Calculated properties

Compound; Space group; Case; Functional; Remark; Result; experiment
AgYGe; #189; uniaxial strain ∥ [11-20]: -3%; DFT (PBEsol); doubtful: the k-mesh, or the interpolation on it, may be too coarse; density of states within about 0.2 eV of the Fermi energy 0.140 states/eV per atom; -
1T-titanium diselenide; -; +0.5% (0001) biaxial strain; PBE+D3(BJ); -; "density of states within about 0.2 eV of the Fermi energy 0.310 states/eV per atom; mean Fermi velocity ⟨v_F⟩ 4.089 10⁵ m/s; strain energy per atom 0.277 meV per atom; mean in-plane stress σ_∥ (positive = tensile) 0.658 GPa"; -
MoTiGeSi3; #5; -; DFT (PBEsol); -; density of states within about 0.2 eV of the Fermi energy 0.423 states/eV per atom; -
Sn2In2Au; #15; uniaxial strain ∥ [001]: +2.4%; DFT (PBE); -; "density of states within about 0.2 eV of the Fermi energy 0.479 states/eV per atom; uniaxial tensile stress (negative in compression) 0.923 GPa"; -
zinc-blende indium bismuthide; -; +3% (110) biaxial strain; DFT-LDA; doubtful; "density of states within about 0.2 eV of the Fermi energy 0.121 states/eV per atom; strain energy per atom 11.91 meV per atom"; -
ZrS2; Fm-3m; -; DFT-LDA; doubtful; density of states within about 0.2 eV of the Fermi energy 0.225 states/eV per atom; -
ordered In0.5Al0.5Sb; #8; +1% (100) biaxial strain; DFT (PBE); -; "density of states within about 0.2 eV of the Fermi energy 0.444 states/eV per atom; strain energy per atom 1.160 meV per atom; mean in-plane stress σ_∥ (positive = tensile) 0.856 GPa"; -
PbAu4GeP4; #38; -; r2SCAN meta-GGA; -; density of states within about 0.2 eV of the Fermi energy 0.321 states/eV per atom; -
TaNbMo2P4; Amm2; -; rSCAN; -; density of states within about 0.2 eV of the Fermi energy 0.459 states/eV per atom; -
PbVTiS6; -; 2D sheet; DFT (PBEsol); -; density of states within about 0.2 eV of the Fermi energy 0.259 states/eV per atom; -
RuVSi; #216; with the lattice vectors of VNiSi; r2SCAN meta-GGA; -; "density of states within about 0.2 eV of the Fermi energy 1.269 states/eV per atom; mean Fermi velocity ⟨v_F⟩ 2.703 10⁵ m/s"; -
Al4Ni3; #12; shear strain of +1.5% between the [001] and [010] directions; vdW-DF-cx; -; density of states within about 0.2 eV of the Fermi energy 0.493 states/eV per atom; -
NiPdTe4; #10; +3% (001) biaxial strain; DFT-LDA; -; density of states within about 0.2 eV of the Fermi energy 0.509 states/eV per atom; -
SnPbS3; #160; -; rev-vdW-DF2; -; density of states within about 0.2 eV of the Fermi energy 0.156 states/eV per atom; -
HfTe2 (hafnium ditelluride); #164; -; vdW-DF-C09; -; "density of states within about 0.2 eV of the Fermi energy 0.282 states/eV per atom; mean Fermi velocity ⟨v_F⟩ 5.120 10⁵ m/s; orientationally averaged unscreened plasma frequency 2.798 eV; ω_p ∥ c 1.912 eV; (ρλ)_avg over directions 36.13 10⁻¹⁶ Ω m²; resistivity–mean free path product in the basal plane 28.77 10⁻¹⁶ Ω m²"; -
InLi2La; #225; -; r2SCAN meta-GGA; -; "density of states within about 0.2 eV of the Fermi energy 0.234 states/eV per atom; mean Fermi velocity ⟨v_F⟩ 4.212 10⁵ m/s"; -
VHfS4; #119; under 5 GPa; BLYP; -; "density of states within about 0.2 eV of the Fermi energy 0.445 states/eV per atom; spin polarization near E_F 48.38 %; largest local magnetic moment (spin contribution) 0.834 μB"; -
ordered FeS0.5Se0.5; #129; +3% (001) biaxial strain; DFT (PBEsol); doubtful; density of states within about 0.2 eV of the Fermi energy 0.635 states/eV per atom; -
SiGe; Iba2; +3.6% biaxial strain in the (001) plane, other dimensions held; DFT (PBEsol); -; "density of states within about 0.2 eV of the Fermi energy 0.139 states/eV per atom; strain energy per atom 26.85 meV per atom; mean in-plane stress σ_∥ (positive = tensile) 5.811 GPa"; -
FeTe2 (iron ditelluride); #164; -; rev-vdW-DF2; not the ground state; "density of states within about 0.2 eV of the Fermi energy 1.156 states/eV per atom; mean Fermi velocity ⟨v_F⟩ 2.597 10⁵ m/s; spin polarization near E_F -62.68 %; largest local magnetic moment (spin contribution) 1.073 μB"; -
CuCd; #99; -; PBE+D3; -; density of states within about 0.2 eV of the Fermi energy 0.285 states/eV per atom; -
ordered MnHg0.5Cd0.5; #225; +2.4% [111] uniaxial strain, lateral dimensions fixed; DFT (PBE); -; "density of states within about 0.2 eV of the Fermi energy 0.586 states/eV per atom; mean Fermi velocity ⟨v_F⟩ 4.166 10⁵ m/s; largest local magnetic moment (spin contribution) 3.806 μB; uniaxial tensile stress (negative in compression) 3.379 GPa"; -
In2Sr4PN; #38; +2% [100] uniaxial strain, lateral dimensions fixed; r2SCAN meta-GGA; doubtful: the average over energy may be far from the value at the Fermi level itself, and can even change the other way; density of states within about 0.2 eV of the Fermi energy 0.462 states/eV per atom; -
α-iron; -; -; r2SCAN+rVV10; -; "density of states within about 0.2 eV of the Fermi energy 0.741 states/eV per atom; mean Fermi velocity ⟨v_F⟩ 4.433 10⁵ m/s; spin polarization near E_F -67.25 %; largest local magnetic moment (spin contribution) 2.689 μB; orientationally averaged unscreened plasma frequency 6.926 eV; (ρλ)_avg over directions 6.605 10⁻¹⁶ Ω m²"; ordered moment 2.22 μB (bcc, for Fe, polarised neutron diffraction), plasma energy 4.1 eV